Computed values

niobium carbide (NbC) (space group P6̄m2, no. 187); DFT-PBE; frequency of the lowest Γ-point optical mode (negative values denote imaginary frequencies): 480.8 1/cm
CaMn₂Se₃ (space group P3̄m1, no. 164); PET-OMat-S (machine-learned potential) (remark: not the ground state); frequency of the lowest Γ-point optical mode (negative values denote imaginary frequencies): 67.52 1/cm